Calculated properties

We ran a model fitted to full electron-phonon transport (PBEsol, on bands fitted to HSE06's, with spin-orbit coupling) on Li₄In₃AlSi₄ in P4̄3m, #215 (carriers: holes) and found that its maximum p-type power factor is 67 μW/(cm K²).